* Al(hfac) adsorbed on Cu(111), hfac: hexafluoroacetylacetonate: rev-vdW-DF2 minimum adsorbate–surface Al–Cu distance 2.41 Å, d(Al–O) in the adsorbate 1.82 Å, d(O–C) in the adsorbate 1.30 Å, longest intra-adsorbate C-C bond length 1.53 Å, d(C–F) in the adsorbate 1.35 Å